Calculated properties

- Ti2HfSb, (001) surface slab, approximately 8 Å thick, indexed in the unit cell of the ordered structure: hybrid DFT (HSE06) work function 4.0 eV
- RuGeSi (P4/nmm), (001) surface, 16.1 Å film: vdW-DF2 work function 4.7 eV